PBE0-D3(BJ)//ωB97X-D3(BJ) gives the gas-phase dissociation Zr(iPr)Cl3 → ZrCl3 + iPr (remark: not checked against measurements) a D_0 of 2.60 eV. harmonic transition-state theory on RPBE//rev-vdW-DF2 gives the reaction of Ti(N(CH₃)₂)(NH)* with H* to form Ti(NH)* and HN(CH₃)₂* on N/Ti-terminated TiN(100) (remark: the saddle is only one stage's, and another may be higher; DFT didn't follow the whole path) a log10(kf/s⁻¹) at 200 °C, per site at unit coverages of -0.7, a log10(kf/s⁻¹) at 300 °C, per site at unit coverages of 1.8, a log10(kf/s⁻¹) at 400 °C, per site at unit coverages of 3.5 and a log10 of the site-normalized backward rate constant in s⁻¹ at unit coverages, 300 °C of 10.0. RPBE on r2SCAN+rVV10 geometries predicts that one Fe atom on free-standing monolayer InSe with one Se vacancy in the upper face (remark: the same calculation in r2SCAN+rVV10 missed its lab check) has a depth of the deepest binding site below the free-atom energy (positive if bound) of 3.34 eV, a saddle-point energy for permeation relative to the free atom of -1.33 eV, an energy at the most stable site relative to an adatom on the pristine sheet of -1.98 eV and an energy difference between the penetration transition state and an adatom on the pristine sheet, positive if the transition state is higher of 0.03 eV. scalar-relativistic Hartree-Fock predicts that the isolated neutral W–W diatomic system (lowest electronic state found, relative to the separate atoms) (remark: not checked against measurements) has an E_int at R = 0.45 Å of 7245.8 eV, an E_int at R = 0.5 Å of 5087.2 eV, an E_int at R = 0.6 Å of 2571.9 eV, an E_int at R = 0.7 Å of 1383.8 eV, an E_int at R = 0.8 Å of 781.3 eV and an E_int at R = 0.9 Å of 453.4 eV. r2SCAN gives an O atom (bonded to 2 Ga and 2 Zn; to 2 Ga and 1 Zn without the defect; 3.12 Å from the defect) at an O vacancy (charge 0; the missing O was bonded to 2 Ga and 1 Zn; nearest metals Zn at 1.6 Å, Ga at 1.6 Å, Ga at 2.7 Å, Zn at 3.7 Å and Ga at 3.7 Å) in a-GaZnO (Ga:Zn = 1:1) (remark: such values missed their lab check; a learned potential made the glass) a ¹⁷O quadrupole coupling constant (C_Q) of 5.30 MHz and an electric field gradient asymmetry parameter of 0.36. harmonic transition-state theory on RPBE//rev-vdW-DF2 gives the reaction Mo(CH2CHCH2)Cp(CO)2* → Mo(CH2CHCH2)(CO)2* + (Cp)* on Mo(110) precovered with 2.9 CH2CHCH2 per nm² (1.75 nm² cell) (remark: the layer rearranges into a higher form than its reference, and a lower one may exist; an adsorbed state may be short-lived; the search may have missed a lower arrangement of the layer; a lower path may have been missed; only an estimate, as no saddle converged; may be too fast, as any rise to the separated fragments isn't counted; DFT didn't follow the whole path; the reactant is unbound in this method, so this means little) a lg(k_fwd/s⁻¹) at 200 °C of -7.8, a lg(k_fwd/s⁻¹) at 300 °C of -3.8 and a lg(k_fwd/s⁻¹) at 400 °C of -1.0. LDA predicts that tetragonal (P42/nmc) ZrO2 with Ce on 6.25% of the cation sites, with the dopants filling adjacent cation planes in turn, normal to the polar phase's b axis (stress-free, Zr30Ce2O64 cell) (remark: not checked against measurements) has a mean optical dielectric constant of 5.75. RPBE//rev-vdW-DF2 predicts that cyclo[C(CH3)CH2CH2CH2CH] adsorbed on Al/Sc-terminated Al3Sc(111) (remark: the same calculation in rev-vdW-DF2 missed its lab check) has an adsorption energy E_ads (negative = bound) of 0.19 eV and an energy of formation from CH₄(g) and H₂(g) of 6.16 eV. HSE06 + Boltzmann transport with a constant mean free path predicts that rock-salt yttrium monoselenide (space group Fm-3m, no. 225) (r2SCAN structure) (remark: the same calculation in r2SCAN missed its lab check; the lattice has imaginary phonons at 295 K in one or more functionals) has an apparent Hall density at T = 295 K based on the magnitude of the average RH of 2.69 ×10²² cm⁻³ and a μH(295 K) per nm of mean free path of 2.14 cm²/(V s). r2SCAN+rVV10 predicts that SiH₃(NiPr₂)* on β-Ga₂O₃(010) fluorinated with 2.9 on-top and 8.7 bridging F per nm² (coverage 0.73 per nm², intact) (remark: the surface is metastable, as it has a lower form; at best metastable, as a reacted form is lower in r2SCAN+rVV10) has a deformation energy of the surface of 0.43 eV, an adsorbate contribution to the deformation energy of 0.19 eV, an E_int between the deformed adsorbate and surface of -2.05 eV and a dispersion component of the adsorption energy from the nonlocal correlation functional of -0.44 eV. rev-vdW-DF2 with HSE06 band edges predicts that a F interstitial (Fᵢ) in sinoite (disilicon dinitride oxide) (with the pure elements as reservoirs) (remark: a lower state may be missing; not checked against measurements) has a formation energy ΔEf with the Fermi level at the center of the bandgap of -2.10 eV and a stable charge state q at midgap EF of -1 e. r2SCAN predicts that substitutional Si on the Ni sublattice paired with a single Ni vacancy in dinickel silicide (space group Pnma, no. 62) (remark: not checked against measurements) has a pressure derivative of the migration enthalpy, ∂Hm/∂p, for hops along c of 4.4 Å3, a harmonic TST attempt frequency (Vineyard) for hops along c of 2.1 THz and a magnitude of the imaginary frequency at the saddle point along c of 2.7 THz.